| crystal | space group | case | functional | remark | result |
|---|---|---|---|---|---|
| zircon-type yttrium arsenate | - | - | r²SCAN | - | lattice thermal conductivity in its best direction at 300 K by the Boltzmann equation in r2SCAN 17.98 W/(m K) |
| ZnBe<sub>3</sub>Te<sub>4</sub> | I-42m, no. 121 | temperature: 300 | r²SCAN+rVV10 | - | lattice thermal conductivity in its best direction at 300 K by the Boltzmann equation in r2SCAN 23.76 W/(m K); mean lattice thermal conductivity with one isotope of each element at 300 K by the Boltzmann equation in r2SCAN 25.71 W/(m K); share of the heat-carrying phonons' scattering that is by four-phonon collisions at 300 K by the Boltzmann equation in r2SCAN 7.5 %; free path beyond which half of the heat is carried at 300 K by the Boltzmann equation in r2SCAN 162.3 nm; lattice thermal conductivity along a at 300 K by the Boltzmann equation in r2SCAN 23.76 W/(m K); lattice thermal conductivity along b at 300 K by the Boltzmann equation in r2SCAN 23.76 W/(m K) |
| NaBeAs | P6<sub>3</sub>/mmc, no. 194 | - | r²SCAN+rVV10 | - | lattice thermal conductivity in its best direction at 300 K by the Boltzmann equation in r2SCAN 14.90 W/(m K) |
| Mg<sub>2</sub>CdZn<sub>2</sub>Te<sub>5</sub> | I-4m2, no. 119 | - | r²SCAN | - | lattice thermal conductivity in its best direction at 300 K by the Boltzmann equation in r2SCAN 7.14 W/(m K); rise in the lattice thermal conductivity in r2SCAN at 300 K with one isotope of each element 2.89 % |
| CsMgAlF<sub>6</sub> | Imma, no. 74 | - | r²SCAN+rVV10 | - | lattice thermal conductivity in its best direction at 300 K by the Boltzmann equation in r2SCAN 3.08 W/(m K) |
| sulvanite Cu3NbTe4 | P-43m | - | r²SCAN+rVV10 | - | lattice thermal conductivity in its best direction at 300 K by the Boltzmann equation in r2SCAN 5.68 W/(m K) |
| α-Al2O3 | R-3c | - | r²SCAN | - | lattice thermal conductivity in its best direction at 300 K by the Boltzmann equation in r2SCAN 38.14 W/(m K); rise in the lattice thermal conductivity in r2SCAN at 300 K with one isotope of each element 0.2 % |
| MgAl<sub>2</sub>GeN<sub>4</sub> | Pmn2<sub>1</sub>, no. 31 | temperature: 300 | r²SCAN | - | lattice thermal conductivity in its best direction at 300 K by the Boltzmann equation in r2SCAN 91.76 W/(m K); mean lattice thermal conductivity with one isotope of each element at 300 K by the Boltzmann equation in r2SCAN 97.18 W/(m K); share of the heat-carrying phonons' scattering that is by four-phonon collisions at 300 K by the Boltzmann equation in r2SCAN 1.6 %; free path beyond which half of the heat is carried at 300 K by the Boltzmann equation in r2SCAN 349.2 nm; lattice thermal conductivity along a at 300 K by the Boltzmann equation in r2SCAN 90.31 W/(m K); lattice thermal conductivity along b at 300 K by the Boltzmann equation in r2SCAN 83.68 W/(m K) |
| SrMg<sub>3</sub>GeN<sub>4</sub> | Cm, no. 8 | - | r²SCAN | - | lattice thermal conductivity in its best direction at 300 K by the Boltzmann equation in r2SCAN 12.98 W/(m K) |
| holmium scandate (HoScO<sub>3</sub>) | Pnma, no. 62 | - | r²SCAN | - | lattice thermal conductivity in its best direction at 300 K by the Boltzmann equation in r2SCAN 2.94 W/(m K) |
| Al<sub>2</sub>SiTe | I-42d, no. 122 | - | r²SCAN | - | lattice thermal conductivity in its best direction at 300 K by the Boltzmann equation in r2SCAN 16.28 W/(m K) |
| β-vanadium pentoxide | P2<sub>1</sub>/m, no. 11 | - | r²SCAN+rVV10 | - | lattice thermal conductivity in its best direction at 300 K by the Boltzmann equation in r2SCAN 11.70 W/(m K) |
| ScNb<sub>3</sub>O<sub>9</sub> | P2<sub>1</sub>/m, no. 11 | - | r²SCAN | - | lattice thermal conductivity in its best direction at 300 K by the Boltzmann equation in r2SCAN 4.37 W/(m K) |
| Mg<sub>2</sub>InSbO<sub>6</sub> | R3, no. 146 | - | r²SCAN | - | lattice thermal conductivity in its best direction at 300 K by the Boltzmann equation in r2SCAN 12.32 W/(m K) |
| BiSb<sub>3</sub>Se<sub>6</sub> | P2<sub>1</sub>/m, no. 11 | - | r²SCAN+rVV10 | - | lattice thermal conductivity in its best direction at 300 K by the Boltzmann equation in r2SCAN 0.99 W/(m K) |
| Hg<sub>2</sub>GeSe<sub>4</sub> | I-4, no. 82 | - | r²SCAN+rVV10 | - | lattice thermal conductivity in its best direction at 300 K by the Boltzmann equation in r2SCAN 1.20 W/(m K) |
| barium uranate (BaUO<sub>4</sub>) | Pbcm, no. 57 | - | r²SCAN | - | lattice thermal conductivity in its best direction at 300 K by the Boltzmann equation in r2SCAN 3.17 W/(m K) |
| c-boron arsenide | - | - | r²SCAN | - | lattice thermal conductivity in its best direction at 300 K by the Boltzmann equation in r2SCAN 1408.43 W/(m K); rise in the lattice thermal conductivity in r2SCAN at 300 K with one isotope of each element 17.5 % |
| marcasite-type RuAs2 | Pnnm | - | r²SCAN | - | lattice thermal conductivity in its best direction at 300 K by the Boltzmann equation in r2SCAN 36.75 W/(m K) |
| PtSi3P2 | P1 | - | r²SCAN | - | lattice thermal conductivity in its best direction at 300 K by the Boltzmann equation in r2SCAN 30.13 W/(m K) |
| Sr<sub>3</sub>Al<sub>2</sub>As<sub>4</sub> | C2/c, no. 15 | - | r²SCAN | - | lattice thermal conductivity in its best direction at 300 K by the Boltzmann equation in r2SCAN 1.94 W/(m K) |
| Ga8SbAs7 | F-43m | - | r²SCAN | - | lattice thermal conductivity in its best direction at 300 K by the Boltzmann equation in r2SCAN 28.12 W/(m K) |
| Sc2GeSe | I41/amd | temperature: 300 | r²SCAN+rVV10 | without scattering by electrons; metallic, and in good metals electrons carry most of the heat; the lattice part leaves out scattering by electrons, so may be too high | lattice thermal conductivity in its best direction at 300 K by the Boltzmann equation in r2SCAN 30.70 W/(m K); mean lattice thermal conductivity with one isotope of each element at 300 K by the Boltzmann equation in r2SCAN 30.69 W/(m K); lattice thermal conductivity along a at 300 K by the Boltzmann equation in r2SCAN 30.70 W/(m K); lattice thermal conductivity along b at 300 K by the Boltzmann equation in r2SCAN 30.70 W/(m K); lattice thermal conductivity along c at 300 K by the Boltzmann equation in r2SCAN 20.82 W/(m K) |
| Mg<sub>3</sub>ZnTe<sub>4</sub> | P-43m, no. 215 | - | r²SCAN | - | lattice thermal conductivity in its best direction at 300 K by the Boltzmann equation in r2SCAN 11.65 W/(m K) |
| Mg4TeSe2S | Pmn21 | temperature: 300 | r²SCAN | - | lattice thermal conductivity in its best direction at 300 K by the Boltzmann equation in r2SCAN 8.57 W/(m K); mean lattice thermal conductivity with one isotope of each element at 300 K by the Boltzmann equation in r2SCAN 8.02 W/(m K); share of the heat-carrying phonons' scattering that is by four-phonon collisions in r2SCAN at 300 K 9.2 %; free path beyond which half of the heat is carried at 300 K by the Boltzmann equation in r2SCAN 126.9 nm; lattice thermal conductivity along a at 300 K by the Boltzmann equation in r2SCAN 7.38 W/(m K); lattice thermal conductivity along b at 300 K by the Boltzmann equation in r2SCAN 7.07 W/(m K) |
| chalcostibite copper antimony disulfide | - | - | r²SCAN+rVV10 | - | lattice thermal conductivity in its best direction at 300 K by the Boltzmann equation in r2SCAN 4.73 W/(m K) |
| CdSb<sub>2</sub>O<sub>6</sub> | P-31m, no. 162 | - | r²SCAN | - | lattice thermal conductivity in its best direction at 300 K by the Boltzmann equation in r2SCAN 11.67 W/(m K) |
| skutterudite Ge<sub>3</sub>Ir<sub>2</sub>Se<sub>3</sub> | - | - | r²SCAN | - | lattice thermal conductivity in its best direction at 300 K by the Boltzmann equation in r2SCAN 9.95 W/(m K) |
| In<sub>2</sub>SnTe | I-42d, no. 122 | - | r²SCAN+rVV10 | - | lattice thermal conductivity in its best direction at 300 K by the Boltzmann equation in r2SCAN 4.12 W/(m K) |
| RuAsP | P2/m, no. 10 | - | r²SCAN+rVV10 | - | lattice thermal conductivity in its best direction at 300 K by the Boltzmann equation in r2SCAN 36.82 W/(m K) |
| RbAs | P2<sub>1</sub>2<sub>1</sub>2<sub>1</sub>, no. 19 | - | r²SCAN+rVV10 | - | lattice thermal conductivity in its best direction at 300 K by the Boltzmann equation in r2SCAN 0.83 W/(m K) |
| stannite-type CuZn<sub>2</sub>InS<sub>4</sub> | - | - | r²SCAN+rVV10 | - | lattice thermal conductivity in its best direction at 300 K by the Boltzmann equation in r2SCAN 14.56 W/(m K) |